Computed values

inverse Heusler Mn2CoGe (space group F-43m), +3.6% uniaxial strain along [110], other dimensions held by DFT-r2SCAN → DOS near EF (about ±0.2 eV) 0.986 states/eV per atom, Fermi-surface average of vF 2.649 10⁵ m/s, spin polarisation in the vicinity of the Fermi level -56.15 %, largest local magnetic moment (spin contribution) 3.221 μ_B